Computed values

Formula  Symmetry  System  Functional  1D u_rms(Sb) at 298 K (r2SCAN) [angstrom]
orthorhombic RuSbSc  Pnma, no. 62  element: Sb  r2SCAN, harmonic  0.072